low-density amorphous InGaZnO₄ (5.24 g/cm³), In atom (neighbours O at 2.05, 2.08, 2.08 and 2.21 Å; nearest metal Ga at 3.08 Å; 2.44 Å from the defect) at an O vacancy (charge +1; the missing O was bonded to 2 In and 1 Ga; nearest metals Ga at 1.8 Å, In at 2.3 Å, In at 2.4 Å, Ga at 3.2 Å and In at 3.4 Å) by HSE06 on r2SCAN geometries (remark: a learned potential made the glass; this form is never the stable one in HSE06) => s-orbital spin population in the atom's PAW sphere 0.005 electrons, p contribution to the atom's net spin in its projector augmented-wave (PAW) sphere 0.003 electrons, spin-up minus spin-down d occupation in the atom's PAW sphere 0.003 electrons
the aqueous reaction H3PO4 + H6O5Si3 (SMILES O[Si]1(O)O[SiH2]O[SiH2]O1) → Si(OH)2(OP(O)(OH)2)(OSiH2OSiH2OH), undissociated molecules at 1 mol/L in pure water, no explicit solvent by LC-ωPBE-D3(BJ)/SMD//B3LYP-D4 (remark: checked against only a few measurements) => Δ_rG(25 °C) 11.2 kJ/mol
fluorinated anatase TiO₂(101) surface bearing 10.3 F per nm², ligand transfer F* + SiCl2(CH3)2 → Cl* + SiFCl(CH3)2, which hands Cl to a top Ti atom (originally bonded to 4 O and 2 F), 1.16 nm² cell by transition-state theory on rev-vdW-DF2//r2SCAN+rVV10 (remark: r2SCAN+rVV10 missed its lab check on barriers) => lg(r/s⁻¹) per free surface site at 150 °C, starting from the gas at a pressure of 1 Torr -12.0, lg(r/s⁻¹) per free surface site at 250 °C, starting from the gas at a pressure of 1 Torr -9.7, lg(r/s⁻¹) per free surface site at 350 °C, starting from the gas at a pressure of 1 Torr -8.0, log10 of the kinetic constant in s⁻¹ for the adsorbed molecule passing over the barrier at 150 °C -3.2, log10 of the kinetic constant in s⁻¹ for the adsorbed molecule passing over the barrier at 250 °C -0.4, log10 of the kinetic constant in s⁻¹ for the adsorbed molecule passing over the barrier at 350 °C 1.6
LiRhGa2 (space group Fm-3m), (111) top surface, current in that plane and perpendicular to [10-1], single crystal with fully diffuse surfaces by r2SCAN + a Boltzmann size-effect model (remark: not checked against measurements; its bulk resistivity comes from a calculation that missed its lab check) => ρ(295 K) of a square wire, w = h = 5 nm 31.7 uOhm cm, ρ(295 K) of a square wire, w = h = 10 nm 23.8 uOhm cm, ρ(295 K) of a square wire, w = h = 20 nm 20.0 uOhm cm
amorphous indium gallium zinc oxide (In:Ga:Zn = 1:3:6 in atomic ratio) with interstitial oxygen, at a site where it rests at charge 0 as a peroxide ion, with O bonded to Ga at 1.93 Å, Ga at 1.95 Å, and O bonded to Zn at 1.97 Å, Zn at 2.05 Å by HSE06 (relaxed in HSE06) (remark: a learned potential made the glass; not checked against measurements, and a related check on crystals missed; one site in one model) => transition level (0/−2) above E_v 1.68 eV
clean Si(111)-2×2 with adatoms, reaction BCl3(g) → BCl2* + Cl* (dissociative adsorption; BCl2 goes to the Si rest atom and Cl to the Si adatom) at an adatom and the nearest rest atom (bare Si and bare Si), 1.54 nm² cell by r2SCAN+rVV10 (remark: so low a frequency is only rough) => lower bound on the imaginary frequency of the transition state 121 cm⁻¹
gaseous Cu(NH2)2, name: diamidocopper by B2GP-PLYP-D3(BJ)//ωB97X-D3(BJ) (remark: not checked against measurements; the double hybrid and the other functionals disagree; an electronic state is unsure) => VDE of the anion 3.30 eV
β-Ga₂O₃ (space group C2/m), Sc atom occupying a Ga lattice site (Sc_Ga), octahedral Ga site, neutral, averaged over directions by PBEsol (partly with r2SCAN force constants) + T-matrix and Boltzmann transport (remark: the same calculation in r2SCAN missed its lab check) => defect concentration n_d that lowers κ_L by 10% at 300 K 4.1e+20 per cm³
a-SiO₂ surface, OH coverage 4.1 nm⁻², reaction O-H* + SiMe3(NC4H8) → O-SiMe3* + pyrrolidine (first ligand exchange), 1.45 nm² cell by ωB97M-V//r2SCAN+rVV10 with a CCSD(T) cluster correction (remark: not checked against measurements; one patch of a glass that a learned potential made) => pre-reaction adsorption energy, negative when bound -1.16 eV, energy of the separated products relative to the separated reactants -0.98 eV, energy of the adsorbed products relative to the separated reactants, before desorption -1.87 eV, desorption energy E_des (gaseous product) 0.89 eV
defect complex V_O + 2 F near the heterointerface of an amorphous SiO₂ film on amorphous InGaZnO₄, 0.3 Å into the amorphous SiO2 from interface 1 by HSE06 (remark: one site in one model; a nearby site is lower; a lower state of another sort isn't counted; includes a wider rearrangement of the stack; not checked against measurements) => E_B (bound if positive) relative to 2 separate interstitial F atoms at 3.8 Å in a-SiO₂, for E_F = E_VBM(a-InGaZnO₄) 1.86 eV
a-InGaZnO (In:Ga:Zn = 2:2:1), O atom (bonded to 2 In, 1 Ga and 1 Zn; 3.23 Å from the defect) at interstitial H (charge -1; as a hydroxyl; nearest metals In at 2.5 Å, In at 2.7 Å, Ga at 2.8 Å, In at 2.8 Å and In at 2.9 Å) by LAK on r2SCAN geometries (remark: such values missed their lab check; a learned potential made the glass; metals trap two of the electrons, and in HSE06 such forms are almost never as stable as charge +1) => C_Q(¹⁷O) 2.50 MHz
reaction cyclo[CH(Si)CHCHCHCH]* → (Cp)* + Si* on Si-terminated MnP-type RhSi(011) (axes b < a < c) by rev-vdW-DF2 (remark: this method missed its lab check) => energy barrier for the surface reaction from the adsorbed initial state 0.35 eV